Simulation summary

wolframite-type iron vanadate(010) (P2/c) was studied in r2SCAN+U, where its specific surface energy equals 0.74 J m⁻².

Within r²SCAN, the (11-1) surface of Ba2Te7O16 (C2) is found to have a specific surface energy of 0.32 J m⁻².

hexagonal yttrium fluorosulfide(10$\bar{1}$1) (P6$_3$/mmc) was studied in r²SCAN, where its specific surface energy equals 0.84 J m⁻².

Within r2SCAN+rVV10, triclinic TlNbI$_3$Br$_2$Cl(102) (P1) is found to have a specific surface energy of 0.17 J m⁻².

Within r²SCAN, tetragonal CuZn$_2$GaS$_4$(100) (I$\bar{4}$) is found to have a specific surface energy of 1.09 J m⁻².

Within r²SCAN, trigonal InSb$_2$(01$\bar{1}$1) (P$\bar{3}$m1) is found to have a specific surface energy of 0.24 J m⁻².

Within r²SCAN, tetragonal Si$_2$BP(110) (I$\bar{4}$2d) is found to have a specific surface energy of 1.90 J m⁻².

hexagonal Li$_2$PtSi$_3$(10$\bar{1}$0) (P6$_3$/mmc) was studied in r²SCAN, where its specific surface energy equals 1.07 J m⁻².

Within r2SCAN+rVV10, monoclinic NaCdBSe$_3$(11$\bar{2}$) (Cc) is found to have a specific surface energy of 0.43 J m⁻².

monoclinic barium metavanadate(001) (C2/m) was studied in r2SCAN+rVV10 (remark: perhaps lowered by a distortion), where its specific surface energy equals 1.67 J m⁻².

Within r2SCAN+rVV10, orthorhombic Cs$_2$GaSb$_2$(110) (Pnma) is found to have a specific surface energy of 0.34 J m⁻².

triclinic CuGaGeSiAs$_2$P$_2$(01$\bar{2}$) (P1) was studied in r²SCAN (remark: may be polar), where its specific surface energy equals 0.87 J m⁻².